Computed values

formula & space group & functional & density of states within about 0.4 eV of the Fermi level [states/eV per atom] \\
\hline
monoclinic CoPd3Si4 & Pm & r2SCAN+rVV10+SOC & 0.263 \\